We ran PBEsol on lead titanate (space group Pm-3m, #221) (on the lattice of PbZrO3) and found that its calculated band gap is 1.63 eV. When alpha-Sn (space group Fd-3m) (+0.5% biaxial strain in the (111) plane) is calculated with r²SCAN, the calculated band gap is 0.00 eV. Experimentally, unstrained Sn (α, Fd-3m) has a band gap of 0.0 eV (0 K).